At the r2SCAN level, BaZnBiF (P4/nmm) shows a density of 7.116 g/cm³, a mean distance to the nearest neighbour of 2.749 Å, a lattice constant a of 4.537 Å and a mean distance from the Zn site to its 8 nearest neighbours of 3.017 Å. According to r2SCAN, MgPtO3 (Cmcm) has a density of 8.760 g/cm³, a mean distance to the nearest neighbour of 2.017 Å, a lattice constant a of 3.026 Å, a lattice constant b of 9.501 Å, a lattice constant c of 7.051 Å and a mean distance from the Mg site to its 8 nearest neighbours of 2.273 Å. At the PBEsol level, Co2NiIn3 (C2/m) shows a density of 9.492 g/cm³, a mean distance to the nearest neighbour of 2.579 Å, a lattice constant a of 9.086 Å, a lattice constant b of 4.088 Å, a lattice constant c of 5.322 Å and a β of the conventional cell of 112.8 °. According to r2SCAN, Sn3As4 (I-43d) has a density of 5.605 g/cm³, a mean distance to the nearest neighbour of 2.649 Å, a lattice constant a of 9.194 Å and a mean distance from the Sn site to its 8 nearest neighbours of 3.294 Å. At the r2SCAN level, Cu2InGaSeS3 (Cm) shows a density of 4.903 g/cm³, a mean distance to the nearest neighbour of 2.333 Å, a lattice constant a of 7.789 Å, a lattice constant b of 7.748 Å, a lattice constant c of 6.697 Å and a β of the conventional cell of 125.3 °. According to HSE06, Cs2SrCaBr6 (Fm-3m) has a density of 3.593 g/cm³, a mean distance to the nearest neighbour of 3.137 Å, a lattice constant a of 11.73 Å and a mean distance from the Ca site to its 6 nearest neighbours of 2.869 Å. According to r2SCAN, SrAg2Cu (R3m) has a density of 6.513 g/cm³, a mean distance to the nearest neighbour of 2.771 Å, a lattice constant a of 4.524 Å, a lattice constant c of 15.83 Å and a mean distance from the Cu site to its 10 nearest neighbours of 2.953 Å. At the r2SCAN level, LaHgHfSb3 (P21/m) shows a density of 8.838 g/cm³, a mean distance to the nearest neighbour of 2.976 Å, a lattice constant a of 8.283 Å, a lattice constant b of 4.239 Å, a lattice constant c of 9.737 Å and a β of the conventional cell of 103.9 °. At the r2SCAN level, MoAuSe4 (P2/m) shows a density of 7.203 g/cm³, a mean distance to the nearest neighbour of 2.528 Å, a lattice constant a of 5.341 Å, a lattice constant b of 3.531 Å, a lattice constant c of 7.444 Å and a β of the conventional cell of 91.39 °. According to r2SCAN, AgScIrPt (F-43m) has a density of 13.66 g/cm³, a mean distance to the nearest neighbour of 2.773 Å, a lattice constant a of 6.404 Å and a mean distance from the Ag site to its 8 nearest neighbours of 2.773 Å. At the r2SCAN level, SnSi3 (P3m1) shows a density of 3.587 g/cm³, a mean distance to the nearest neighbour of 2.422 Å, a lattice constant a of 4.027 Å, a lattice constant c of 20.07 Å and a mean distance from the Sn site to its 4 nearest neighbours of 2.549 Å. At the r2SCAN level, Ni2PdGe (P4/mmm) shows a density of 9.981 g/cm³, a mean distance to the nearest neighbour of 2.586 Å, a lattice constant a of 3.688 Å, a lattice constant c of 3.625 Å and a mean distance from the Pd site to its 12 nearest neighbours of 2.593 Å. According to PBEsol, Pb3InO (Pm-3m) has a density of 10.08 g/cm³, a mean distance to the nearest neighbour of 2.699 Å, a lattice constant a of 4.985 Å and a mean distance from the Pb site to its 2 nearest neighbours of 2.493 Å. According to r2SCAN, BGa3Al4N8 (P3m1) has a density of 4.451 g/cm³, a mean distance to the nearest neighbour of 1.838 Å, a lattice constant a of 3.085 Å, a lattice constant c of 19.92 Å and a mean distance from the B site to its 4 nearest neighbours of 1.767 Å. At the r2SCAN level, LuPdCuSn (F-43m) shows a density of 10.76 g/cm³, a mean distance to the nearest neighbour of 2.854 Å, a lattice constant a of 6.591 Å and a mean distance from the Lu site to its 8 nearest neighbours of 2.854 Å. At the r2SCAN level, InGa3N3Sb (Pm) shows a density of 5.793 g/cm³, a mean distance to the nearest neighbour of 2.024 Å, a lattice constant a of 6.188 Å, a lattice constant b of 3.282 Å, a lattice constant c of 6.903 Å and a β of the conventional cell of 94.12 °. According to PBEsol, Pt2Co3 (R-3m) has a density of 14.90 g/cm³, a mean distance to the nearest neighbour of 2.533 Å, a lattice constant a of 2.641 Å, a lattice constant c of 31.39 Å and a mean distance from the Co site to its 12 nearest neighbours of 2.600 Å. At the r2SCAN level, La2RhPd (P4/mmm) shows a density of 8.511 g/cm³, a mean distance to the nearest neighbour of 3.116 Å, a lattice constant a of 3.627 Å, a lattice constant c of 7.226 Å and a mean distance from the Rh site to its 8 nearest neighbours of 3.094 Å. At the r2SCAN level, Hf3VN4 (Pmmm) shows a density of 11.93 g/cm³, a mean distance to the nearest neighbour of 2.222 Å, a lattice constant a of 3.184 Å, a lattice constant b of 4.467 Å, a lattice constant c of 6.288 Å and a mean distance from the V site to its 6 nearest neighbours of 2.232 Å. At the r2SCAN level, NaBeAs (P4/nmm) shows a density of 3.440 g/cm³, a mean distance to the nearest neighbour of 2.553 Å, a lattice constant a of 3.889 Å, a lattice constant c of 6.824 Å and a shortest distance from Be to another atom of 2.356 Å. Measurements on NaBeAs (Ni2In type, P63/mmc) find a density of 3.16 g/cm³ (directly measured density). According to r2SCAN, AuCu (P-6m2) has a density of 14.55 g/cm³, a mean distance to the nearest neighbour of 2.696 Å, a lattice constant a of 2.829 Å, a lattice constant c of 4.289 Å and a mean distance from the Au site to its 12 nearest neighbours of 2.763 Å. As measured, AuCu (tetra-auricupride, P4/mmm) has a density of 15.03 g/cm³. According to r2SCAN, CaZn2Al2 (P4/nmm) has a density of 3.887 g/cm³, a mean distance to the nearest neighbour of 2.669 Å, a lattice constant a of 4.159 Å, a lattice constant c of 11.11 Å and a mean distance from the Zn site to its first shell of neighbours of 2.571 Å. At the PBEsol level, Mg6Se2TeS3 (P1) shows a density of 2.886 g/cm³, a mean distance to the nearest neighbour of 2.495 Å, a lattice constant a of 7.174 Å, a lattice constant b of 7.184 Å, a lattice constant c of 7.196 Å and a mean distance from the Mg site to its 4 nearest neighbours of 2.547 Å. At the r2SCAN level, Na2MgZrTe4 (P2/m) shows a density of 4.790 g/cm³, a mean distance to the nearest neighbour of 2.999 Å, a lattice constant a of 7.391 Å, a lattice constant b of 4.233 Å, a lattice constant c of 7.837 Å and a β of the conventional cell of 108.2 °. At the r2SCAN level, Cs2Au2ZnHgTe4 (C222) shows a density of 6.477 g/cm³, a mean distance to the nearest neighbour of 2.912 Å, a lattice constant a of 7.033 Å, a lattice constant b of 14.59 Å, a lattice constant c of 7.177 Å and a mean distance from Hg to its 4 nearest neighbours of 2.874 Å. At the r2SCAN level, BaCaLi2Zn2 (P-3m1) shows a density of 3.244 g/cm³, a mean distance to the nearest neighbour of 3.049 Å, a lattice constant a of 4.946 Å, a lattice constant c of 7.783 Å and a mean distance from the Li site to its 3 nearest neighbours of 2.850 Å. At the PBEsol level, In2SnGeS4 (P2/m) shows a density of 5.287 g/cm³, a mean distance to the nearest neighbour of 2.743 Å, a lattice constant a of 6.819 Å, a lattice constant b of 3.911 Å, a lattice constant c of 6.833 Å and a β of the conventional cell of 108.9 °. According to r2SCAN, GaN4 (P-1) has a density of 3.324 g/cm³, a mean distance to the nearest neighbour of 1.355 Å and a mean distance from Ga to its 6 nearest neighbours of 2.119 Å. According to r2SCAN, Ru2CuAl (P4/mmm) has a density of 9.436 g/cm³, a mean distance to the nearest neighbour of 2.558 Å, a lattice constant a of 4.154 Å, a lattice constant c of 2.985 Å and a mean distance from the Ru site to its 12 nearest neighbours of 2.684 Å. At the HSE06 level, ZrMnCoGe (F-43m) (-1.5% biaxial strain in the (001) plane) shows a density of 8.772 g/cm³, a mean distance to the nearest neighbour of 2.575 Å, a shortest distance from Zr to its first shell of neighbours of 2.575 Å, a longest distance from Zr to its first shell of neighbours of 2.575 Å and a strain normal to the (001) plane of 1.037 %. According to r2SCAN, FrTl2NbSeS3 (Cm) has a density of 5.497 g/cm³, a mean distance to the nearest neighbour of 2.631 Å, a lattice constant a of 8.786 Å, a lattice constant b of 10.50 Å, a lattice constant c of 7.050 Å and a β of the conventional cell of 123.3 °. According to r2SCAN, LiMg2NTe (P4/mmm) has a density of 4.130 g/cm³, a mean distance to the nearest neighbour of 2.313 Å, a lattice constant a of 4.243 Å, a lattice constant c of 4.402 Å and a mean distance from the Mg site to its 2 nearest neighbours of 2.122 Å.